DFT results

[r2SCAN meta-GGA] a-InZnO (In:Zn = 5:1), O atom (bonded to 3 In; 3.84 Å from the defect) at interstitial H (charge +1; as a hydroxyl; nearest metals In at 2.6 Å, In at 2.7 Å, In at 2.8 Å, In at 2.9 Å and In at 3.0 Å) (remark: not checked against measurements; a learned potential made the glass; without the cell's charged background, about 0.2 eV higher per unit of positive charge; with the core hole its sign may differ): initial-state O 1s binding energy relative to the average for oxygen in the defect-free film = -0.55 eV, defect-induced initial-state shift in the O 1s binding energy of the same atom = 0.02 eV
[r2SCAN meta-GGA] amorphous Ga-Zn oxide (Ga:Zn = 1:1), O atom (bonded to 1 Ga and 2 Zn; 3.95 Å from the defect) at an O vacancy (charge 0; the missing O was bonded to 3 Ga; nearest metals Ga at 1.6 Å, Ga at 1.7 Å, Ga at 2.4 Å, Zn at 3.0 Å and Zn at 3.4 Å) (remark: not checked against measurements; a learned potential made the glass; with the core hole its sign may differ): initial-state O 1s binding energy relative to the average for oxygen in the defect-free film = -0.27 eV, defect-induced initial-state shift in the O 1s binding energy of the same atom = 0.05 eV
[r2SCAN meta-GGA] amorphous Ga-Zn oxide (Ga:Zn = 1:2), O atom (bonded to 1 Ga and 3 Zn; 3.18 Å from the defect) at an O vacancy holding one H (charge +1; as H on metal; the missing O was bonded to 1 Ga and 3 Zn; nearest metals Ga at 1.8 Å, Zn at 2.0 Å, Zn at 2.3 Å, Zn at 3.1 Å and Ga at 3.4 Å) (remark: not checked against measurements; a learned potential made the glass; includes a lasting rearrangement of the glass; without the cell's charged background, about 0.2 eV higher per unit of positive charge; with the core hole its sign may differ): initial-state O 1s binding energy relative to the average for oxygen in the defect-free film = 0.59 eV, defect-induced initial-state shift in the O 1s binding energy of the same atom = 0.19 eV
[r2SCAN meta-GGA] amorphous Ga-Zn oxide (Ga:Zn = 5:1), O atom (neighbours Ga at 1.79 Å (which has 4 O), Ga at 1.96 Å (5 O), Zn at 1.97 Å (4 O)), defect-free, quenched sample 8 (remark: not checked against measurements; a learned potential made the glass): initial-state O 1s binding energy relative to the average for oxygen in the defect-free film = -0.41 eV
[r2SCAN meta-GGA] amorphous 3:2:1 indium-gallium-zinc oxide, O atom (bonded to 1 In, 2 Ga and 1 Zn; 3.29 Å from the defect) at interstitial H (charge +1; as a hydroxyl; nearest metals In at 2.4 Å, In at 2.6 Å, Ga at 3.0 Å, In at 3.1 Å and In at 3.3 Å) (remark: not checked against measurements; a learned potential made the glass; without the cell's charged background, about 0.2 eV higher per unit of positive charge; with the core hole its sign may differ): initial-state O 1s binding energy relative to the average for oxygen in the defect-free film = 0.23 eV, defect-induced initial-state shift in the O 1s binding energy of the same atom = -0.09 eV
[r2SCAN meta-GGA] a-InGaO (In:Ga = 2:1), O atom (bonded to 2 In and 1 Ga; 2.68 Å from the defect) at an O vacancy holding two H (charge 0; as two H on metals; the missing O was bonded to 2 In and 2 Ga; nearest metals Ga at 2.0 Å, Ga at 2.0 Å, In at 2.6 Å, In at 2.6 Å and Ga at 3.5 Å) (remark: not checked against measurements; a learned potential made the glass; with the core hole its sign may differ): initial-state O 1s binding energy relative to the average for oxygen in the defect-free film = -0.04 eV, defect-induced initial-state shift in the O 1s binding energy of the same atom = -0.32 eV
[r2SCAN meta-GGA] amorphous 1:2:1 indium-gallium-zinc oxide, O atom (bonded to 1 In and 2 Ga; 2.78 Å from the defect) at an O vacancy (charge +2; the missing O was bonded to 2 Ga and 1 Zn; nearest metals Zn at 2.1 Å, Ga at 2.3 Å, Ga at 2.9 Å, Ga at 3.0 Å and Zn at 3.7 Å) (remark: not checked against measurements; a learned potential made the glass; without the cell's charged background, about 0.2 eV higher per unit of positive charge; with the core hole its sign may differ): initial-state O 1s binding energy relative to the average for oxygen in the defect-free film = 0.17 eV, defect-induced initial-state shift in the O 1s binding energy of the same atom = 0.03 eV
[r2SCAN meta-GGA] amorphous 2:3:1 indium-gallium-zinc oxide, O atom (bonded to 1 In, 1 Ga and 1 Zn; 3.14 Å from the defect) at interstitial H (charge -1; as H on metal; nearest metals Ga at 1.5 Å, Ga at 2.4 Å, Ga at 2.8 Å, Ga at 3.1 Å and Ga at 3.3 Å) (remark: not checked against measurements; a learned potential made the glass; usually not the lowest form at this charge; includes a lasting rearrangement of the glass; without the cell's charged background, about 0.2 eV higher per unit of positive charge; with the core hole its sign may differ): initial-state O 1s binding energy relative to the average for oxygen in the defect-free film = -0.22 eV, defect-induced initial-state shift in the O 1s binding energy of the same atom = -0.07 eV
[r2SCAN meta-GGA] amorphous form of In2O3, O atom (bonded to 3 In; 3.13 Å from the defect) at an O vacancy (charge +2; the missing O was bonded to 3 In; nearest metals In at 2.1 Å, In at 2.2 Å, In at 2.4 Å, In at 2.8 Å and In at 3.3 Å) (remark: not checked against measurements; a learned potential made the glass; without the cell's charged background, about 0.2 eV higher per unit of positive charge; with the core hole its sign may differ): initial-state O 1s binding energy relative to the average for oxygen in the defect-free film = -0.05 eV, defect-induced initial-state shift in the O 1s binding energy of the same atom = 0.20 eV
[r2SCAN meta-GGA] a-InZnO (In:Zn = 2:1), O atom (bonded to 3 In and 1 Zn; 2.45 Å from the defect) at two interstitial H from a split H2 (charge 0; as one H on metal and a hydroxyl; the metals nearest to either H are Zn at 1.8 Å, In at 2.0 Å, Zn at 2.5 Å, In at 2.6 Å and In at 2.6 Å) (remark: not checked against measurements; a learned potential made the glass; with the core hole its sign may differ): initial-state O 1s binding energy relative to the average for oxygen in the defect-free film = -0.44 eV, defect-induced initial-state shift in the O 1s binding energy of the same atom = -0.31 eV
[r2SCAN meta-GGA] amorphous In-Ga-Zn oxide (In:Ga:Zn = 4:1:1), O atom (neighbours Zn at 2.05 Å (which has 4 O), In at 2.15 Å (5 O), In at 2.16 Å (6 O), In at 2.41 Å (6 O); 2.56 Å from the defect) at an O vacancy (charge +2; the missing O was bonded to 3 In and 2 Zn; nearest metals In at 2.3 Å, Zn at 2.5 Å, In at 2.5 Å, Zn at 2.5 Å and In at 2.6 Å) (remark: not checked against measurements; a learned potential made the glass; includes a lasting rearrangement of the glass; without the cell's charged background, about 0.2 eV higher per unit of positive charge; with the core hole its sign may differ): initial-state O 1s binding energy relative to the average for oxygen in the defect-free film = 0.31 eV, defect-induced initial-state shift in the O 1s binding energy of the same atom = 0.52 eV
[r2SCAN meta-GGA] amorphous Ga-Zn oxide (Ga:Zn = 1:5), O atom (bonded to 1 Ga and 2 Zn; 2.79 Å from the defect) at an O vacancy holding two H (charge +2; as one H on metal and a hydroxyl; the missing O was bonded to 1 Ga and 3 Zn; nearest metals Ga at 1.7 Å, Zn at 2.1 Å, Zn at 2.1 Å, Zn at 2.3 Å and Zn at 3.4 Å) (remark: not checked against measurements; a learned potential made the glass; without the cell's charged background, about 0.2 eV higher per unit of positive charge; with the core hole its sign may differ): initial-state O 1s binding energy relative to the average for oxygen in the defect-free film = -0.06 eV, defect-induced initial-state shift in the O 1s binding energy of the same atom = 0.14 eV
[r2SCAN meta-GGA] InGaZnO4 quenched into the amorphous state at 270 K ps⁻¹, O atom (bonded to 2 In, 1 Ga and 1 Zn; to 1 In, 1 Ga and 1 Zn without the defect; 3.84 Å from the defect) at interstitial H (charge -1; as a hydroxyl; nearest metals Zn at 2.3 Å, Zn at 2.4 Å, In at 3.0 Å, Ga at 3.0 Å and In at 3.0 Å) (remark: not checked against measurements; a learned potential made the glass; metals trap two of the electrons, and in HSE06 such forms are almost never as stable as charge +1; without the cell's charged background, about 0.2 eV higher per unit of positive charge; with the core hole its sign may differ): initial-state O 1s binding energy relative to the average for oxygen in the defect-free film = -0.44 eV, defect-induced initial-state shift in the O 1s binding energy of the same atom = 0.19 eV
[r2SCAN meta-GGA] amorphous 5:1:3 indium-gallium-zinc oxide, O atom (of a hydroxyl; neighbours Zn at 2.15 Å (which has 4 O), In at 2.22 Å (6 O), Zn at 2.33 Å (5 O); H at 0.968 Å; 0.97 Å from the defect) at interstitial H (charge -1; as a hydroxyl; nearest metals Zn at 2.5 Å, Zn at 2.8 Å, In at 2.8 Å, In at 2.8 Å and Zn at 2.8 Å) (remark: not checked against measurements; a learned potential made the glass; it may ionize in a larger cell; metals trap two of the electrons, and in HSE06 such forms are almost never as stable as charge +1; includes a lasting rearrangement of the glass; without the cell's charged background, about 0.2 eV higher per unit of positive charge; with the core hole its sign may differ): initial-state O 1s binding energy relative to the average for oxygen in the defect-free film = 0.51 eV, defect-induced initial-state shift in the O 1s binding energy of the same atom = 1.09 eV
[r2SCAN meta-GGA] amorphous In-Ga oxide (In:Ga = 3:1), O atom (bonded to 4 In; 3.55 Å from the defect) at an O vacancy (charge +2; the missing O was bonded to 3 In and 1 Ga; nearest metals In at 2.0 Å, In at 2.0 Å, Ga at 2.2 Å, In at 2.6 Å and Ga at 3.7 Å) (remark: not checked against measurements; a learned potential made the glass; without the cell's charged background, about 0.2 eV higher per unit of positive charge; with the core hole its sign may differ): initial-state O 1s binding energy relative to the average for oxygen in the defect-free film = 0.29 eV, defect-induced initial-state shift in the O 1s binding energy of the same atom = 0.16 eV
[r2SCAN meta-GGA] a-InZnO (In:Zn = 1:3), O atom (bonded to 1 In and 3 Zn; 2.41 Å from the defect) at an O vacancy holding two H (charge 0; as two H on metals; the missing O was bonded to 3 In and 1 Zn; nearest metals In at 1.7 Å, Zn at 2.3 Å, In at 2.4 Å, In at 2.7 Å and In at 3.6 Å) (remark: not checked against measurements; a learned potential made the glass; with the core hole its sign may differ): initial-state O 1s binding energy relative to the average for oxygen in the defect-free film = -0.27 eV, defect-induced initial-state shift in the O 1s binding energy of the same atom = -0.16 eV
[r2SCAN meta-GGA] amorphous 10:1:1 indium-gallium-zinc oxide, O atom (bonded to 2 In, 1 Ga and 1 Zn; 2.52 Å from the defect) at interstitial H (charge -1; as H on metal; nearest metals In at 1.9 Å, In at 2.2 Å, Ga at 2.9 Å, Zn at 2.9 Å and In at 3.1 Å) (remark: not checked against measurements; a learned potential made the glass; usually not the lowest form at this charge; without the cell's charged background, about 0.2 eV higher per unit of positive charge; with the core hole its sign may differ): initial-state O 1s binding energy relative to the average for oxygen in the defect-free film = 0.38 eV, defect-induced initial-state shift in the O 1s binding energy of the same atom = -0.17 eV
[r2SCAN meta-GGA] a-InGaO (In:Ga = 1:5), O atom (bonded to 2 In and 2 Ga; 3.36 Å from the defect) at an O vacancy holding one H (charge +1; as H on metal; the missing O was bonded to 1 In and 2 Ga; nearest metals Ga at 1.7 Å, In at 2.1 Å, Ga at 2.3 Å, Ga at 3.2 Å and Ga at 3.4 Å) (remark: not checked against measurements; a learned potential made the glass; without the cell's charged background, about 0.2 eV higher per unit of positive charge; with the core hole its sign may differ): initial-state O 1s binding energy relative to the average for oxygen in the defect-free film = 0.55 eV, defect-induced initial-state shift in the O 1s binding energy of the same atom = -0.01 eV
[r2SCAN meta-GGA] a-InGaO (In:Ga = 1:1), O atom (of a hydroxyl; neighbours Ga at 1.94 Å (which has 4 O), In at 2.28 Å (6 O), In at 2.40 Å (4 O); H at 1.004 Å; 1.0 Å from the defect) at interstitial H (charge -1; as a hydroxyl; nearest metals Ga at 2.3 Å, Ga at 2.6 Å, In at 2.6 Å, Ga at 2.6 Å and In at 2.7 Å) (remark: not checked against measurements; a learned potential made the glass; metals trap two of the electrons, and in HSE06 such forms are almost never as stable as charge +1; includes a lasting rearrangement of the glass; without the cell's charged background, about 0.2 eV higher per unit of positive charge; with the core hole its sign may differ): initial-state O 1s binding energy relative to the average for oxygen in the defect-free film = 1.12 eV, defect-induced initial-state shift in the O 1s binding energy of the same atom = 1.38 eV
[r2SCAN meta-GGA] amorphous form of Ga2O3, O atom (bonded to 3 Ga; 2.85 Å from the defect) at an O vacancy (charge 0; the missing O was bonded to 3 Ga; nearest metals Ga at 1.5 Å, Ga at 1.6 Å, Ga at 2.1 Å, Ga at 3.2 Å and Ga at 3.4 Å) (remark: not checked against measurements; a learned potential made the glass; with the core hole its sign may differ): initial-state O 1s binding energy relative to the average for oxygen in the defect-free film = -0.17 eV, defect-induced initial-state shift in the O 1s binding energy of the same atom = -0.20 eV
[r2SCAN meta-GGA] a-InZnO (In:Zn = 1:2), O atom (bonded to 1 In and 3 Zn; 3.62 Å from the defect) at an O vacancy holding one H (charge -1; as H on metal; the missing O was bonded to 4 Zn; nearest metals Zn at 1.8 Å, Zn at 1.8 Å, Zn at 2.0 Å, Zn at 2.1 Å and Zn at 2.9 Å) (remark: not checked against measurements; a learned potential made the glass; it may ionize in a larger cell; metals trap two of the electrons, and in HSE06 such forms are almost never as stable as charge +1; without the cell's charged background, about 0.2 eV higher per unit of positive charge; with the core hole its sign may differ): initial-state O 1s binding energy relative to the average for oxygen in the defect-free film = -0.11 eV, defect-induced initial-state shift in the O 1s binding energy of the same atom = 0.00 eV
[r2SCAN meta-GGA] amorphous 1:3:6 indium-gallium-zinc oxide, O atom (bonded to 3 Zn; 3.55 Å from the defect) at interstitial H (charge -1; as a hydroxyl; nearest metals Ga at 2.3 Å, Zn at 2.3 Å, Zn at 2.6 Å, Zn at 2.7 Å and Zn at 2.8 Å) (remark: not checked against measurements; a learned potential made the glass; metals trap two of the electrons, and in HSE06 such forms are almost never as stable as charge +1; without the cell's charged background, about 0.2 eV higher per unit of positive charge; with the core hole its sign may differ): initial-state O 1s binding energy relative to the average for oxygen in the defect-free film = -0.61 eV, defect-induced initial-state shift in the O 1s binding energy of the same atom = -0.45 eV
[r2SCAN meta-GGA] amorphous In-Ga oxide (In:Ga = 1:2), O atom (neighbours Ga at 1.83 Å (which has 4 O), Ga at 1.84 Å (4 O), In at 2.18 Å (2 O); 3.45 Å from the defect) at an O vacancy holding one H (charge -1; as H on metal; the missing O was bonded to 2 In and 1 Ga; nearest metals Ga at 1.6 Å, In at 2.4 Å, In at 2.5 Å, Ga at 3.2 Å and Ga at 3.4 Å) (remark: not checked against measurements; a learned potential made the glass; metals trap two of the electrons, and in HSE06 such forms are almost never as stable as charge +1; includes a lasting rearrangement of the glass; without the cell's charged background, about 0.2 eV higher per unit of positive charge; with the core hole its sign may differ): initial-state O 1s binding energy relative to the average for oxygen in the defect-free film = 0.34 eV, defect-induced initial-state shift in the O 1s binding energy of the same atom = 1.31 eV
[r2SCAN meta-GGA] amorphous Ga-Zn oxide (Ga:Zn = 2:1), O atom (bonded to 2 Ga and 1 Zn; 1.70 Å from the defect) at interstitial H (charge -1; as a hydroxyl; nearest metals Ga at 2.3 Å, Zn at 2.5 Å, Ga at 2.7 Å, Zn at 2.8 Å and Ga at 2.9 Å) (remark: not checked against measurements; a learned potential made the glass; metals trap two of the electrons; without the cell's charged background, about 0.2 eV higher per unit of positive charge; with the core hole its sign may differ): initial-state O 1s binding energy relative to the average for oxygen in the defect-free film = 0.00 eV, defect-induced initial-state shift in the O 1s binding energy of the same atom = 0.29 eV
[r2SCAN meta-GGA] amorphous In-Zn oxide (In:Zn = 1:1), O atom (bonded to 2 In and 2 Zn; 3.21 Å from the defect) at an O vacancy (charge +2; the missing O was bonded to 4 In; nearest metals In at 2.6 Å, In at 2.7 Å, In at 2.7 Å, In at 2.8 Å and Zn at 3.4 Å) (remark: not checked against measurements; a learned potential made the glass; includes a lasting rearrangement of the glass; without the cell's charged background, about 0.2 eV higher per unit of positive charge; with the core hole its sign may differ): initial-state O 1s binding energy relative to the average for oxygen in the defect-free film = 0.56 eV, defect-induced initial-state shift in the O 1s binding energy of the same atom = 0.18 eV
[r2SCAN meta-GGA] amorphous 2:1:1 indium-gallium-zinc oxide, O atom (bonded to 3 In and 1 Ga; 2.48 Å from the defect) at an O vacancy with one H 3.4 Å away (charge -1; as H on metal; the missing O was bonded to 3 In and 1 Zn; the metals nearest to the vacant site are Ga at 1.6 Å, In at 1.7 Å, In at 2.4 Å, Zn at 3.0 Å and In at 3.6 Å) (remark: not checked against measurements; a learned potential made the glass; metals trap two of the electrons, and in HSE06 such forms are almost never as stable as charge +1; without the cell's charged background, about 0.2 eV higher per unit of positive charge; with the core hole its sign may differ): initial-state O 1s binding energy relative to the average for oxygen in the defect-free film = 0.17 eV, defect-induced initial-state shift in the O 1s binding energy of the same atom = 0.35 eV
[r2SCAN meta-GGA] amorphous 1:1:4 indium-gallium-zinc oxide, O atom (bonded to 2 In and 2 Zn; 3.05 Å from the defect) (the lower in shift of 2 such) at an O vacancy holding one H (charge -1; as H on metal; the missing O was bonded to 1 In, 1 Ga and 2 Zn; nearest metals Ga at 1.9 Å, Zn at 2.1 Å, In at 2.4 Å, Zn at 2.6 Å and In at 3.3 Å) (remark: not checked against measurements; a learned potential made the glass; it may ionize in a larger cell; metals trap two of the electrons, and in HSE06 such forms are almost never as stable as charge +1; without the cell's charged background, about 0.2 eV higher per unit of positive charge; with the core hole its sign may differ): initial-state O 1s binding energy relative to the average for oxygen in the defect-free film = 0.01 eV, defect-induced initial-state shift in the O 1s binding energy of the same atom = 0.02 eV
[r2SCAN meta-GGA] amorphous In-Ga-Zn oxide (In:Ga:Zn = 5:1:6), O atom (bonded to 3 In and 1 Zn; 2.90 Å from the defect) at an O vacancy holding one H (charge -1; as H on metal; the missing O was bonded to 3 In and 1 Ga; nearest metals In at 2.2 Å, In at 2.6 Å, Ga at 2.7 Å, In at 2.8 Å and In at 3.3 Å) (remark: not checked against measurements; a learned potential made the glass; it may ionize in a larger cell; metals trap two of the electrons, and in HSE06 such forms are almost never as stable as charge +1; without the cell's charged background, about 0.2 eV higher per unit of positive charge; with the core hole its sign may differ): initial-state O 1s binding energy relative to the average for oxygen in the defect-free film = -0.28 eV, defect-induced initial-state shift in the O 1s binding energy of the same atom = -0.32 eV
[PBEsol on HSE06 geometries] amorphous HfO2 on amorphous InGaZn4O7, model's only O atom bonded to two Hf, one Ga and one Zn in the amorphous HfO2 in a stack (remark: atoms' shifts narrowly missed their lab check; one small model of the interface): O 1s binding energy shift in the initial-state approximation, relative to the average binding energy in the interior of the amorphous HfO2 = 0.09 eV
[r2SCAN meta-GGA] amorphous 1:1:2 indium-gallium-zinc oxide, O atom (bonded to 1 In and 3 Zn; 3.17 Å from the defect) at an O vacancy holding one H (charge -1; as H on metal; the missing O was bonded to 1 In, 1 Ga and 2 Zn; nearest metals In at 1.7 Å, Zn at 2.1 Å, Zn at 2.2 Å, Ga at 2.6 Å and Ga at 3.5 Å) (remark: not checked against measurements; a learned potential made the glass; metals trap two of the electrons, and in HSE06 such forms are almost never as stable as charge +1; without the cell's charged background, about 0.2 eV higher per unit of positive charge; with the core hole its sign may differ): initial-state O 1s binding energy relative to the average for oxygen in the defect-free film = -0.16 eV, defect-induced initial-state shift in the O 1s binding energy of the same atom = 0.29 eV
[r2SCAN meta-GGA] amorphous 2:1:3 indium-gallium-zinc oxide, O atom (neighbours Zn at 1.86 Å (which has 3 O), Zn at 1.97 Å (4 O), Zn at 2.05 Å (3 O), Zn at 2.07 Å (4 O); 2.51 Å from the defect) at an O vacancy holding two H (charge 0; as two H on metals; the missing O was bonded to 2 In and 2 Zn; nearest metals In at 2.2 Å, In at 2.2 Å, Zn at 2.4 Å, Zn at 3.1 Å and Zn at 3.1 Å) (remark: not checked against measurements; a learned potential made the glass; with the core hole its sign may differ): initial-state O 1s binding energy relative to the average for oxygen in the defect-free film = -0.17 eV, defect-induced initial-state shift in the O 1s binding energy of the same atom = -0.52 eV
[r2SCAN meta-GGA] amorphous 2:1:2 indium-gallium-zinc oxide, O atom (bonded to 2 In and 1 Ga; 3.64 Å from the defect) at an O vacancy (charge 0; the missing O was bonded to 1 In, 1 Ga and 1 Zn; nearest metals Ga at 1.7 Å, Zn at 1.8 Å, Zn at 2.6 Å, In at 2.9 Å and Ga at 3.7 Å) (remark: not checked against measurements; a learned potential made the glass; with the core hole its sign may differ): initial-state O 1s binding energy relative to the average for oxygen in the defect-free film = 0.32 eV, defect-induced initial-state shift in the O 1s binding energy of the same atom = -0.09 eV